Crystal  Case  Method  Remark  Result
Si-substituted InAs (F-43m, 3.12% Si occupancy on the As site, 5.6×10²⁰ cm⁻³)  periodic array of neutral dopants, at the undoped r2SCAN+rVV10 lattice, no spin-orbit coupling  r²SCAN  the same calculation in HSE06 missed its lab check  rise of the absorption edge (undoped host with as many holes in rigid bands) 0.396 eV; optical effective mass (undoped host with as many holes in rigid bands) 0.473 m_e; unscreened plasma energy (undoped host with as many holes in rigid bands) 1.27 eV
clean C54-TiSi2(001) slab  surface Ti atom (bonded to 8 Si, and to C of the adsorbate; level with the adsorbate-free surface's top heavy atom) beside reacted GaEt3 (split into C4H10Ga (on Si and Ti) and C2H5 (on Si and Ti)), coverage 0.64 per nm²  RPBE ΔSCF on r²SCAN+rVV10 geometries  its lab check passed, but had no case like this; the thin slab distorts; the surface is metastable, as it has a lower form; its calibration, in a metal, may not carry over; other products may be lower  core-level Ti 2p3/2 binding energy (from the Fermi level, calibrated to one measured line) 453.76 eV